Crystal & Space group & Functional & Bulk modulus K [GPa] \\
\hline
Sr$_{2}$Cu$_{5}$Al$_{5}$ & Amm2 & DFT (r2SCAN) & 75 \\
CaVSiO$_{5}$ & C2/c & r²SCAN+U & 141 \\
Ca$_{2}$Rh$_{3}$In & R$\bar{3}$m & DFT (r2SCAN) & 110 \\
MnV$_{2}$O$_{5}$ & Cmcm & r²SCAN+U+rVV10 & 108 \\